Computed values

With derived from first-order quasi-harmonic phonons in HSE06 (with r2SCAN's k-mesh correction), we obtain for TiO2-II (space group Pbcn) a Δα (highest minus lowest axial CTE, HSE06, T = 300 K) of 3.8 ppm/K.